First-principles data

DFT-LDA run on Mg2NiS4 in Imma finished: volume per atom = 18 Å³ per atom
MS-B86bl run on CaCd3O4 in No. 65, (001) biaxial strain, ε = +0.5% finished: volume per atom = 14 Å³ per atom
N12 run on Hg4Cd2S3Se3 in No. 8, (100) biaxial strain, ε = -0.8% finished: volume per atom = 27 Å³ per atom
HSE run on Au3Mg2Ba in No. 123 finished: volume per atom = 22 Å³ per atom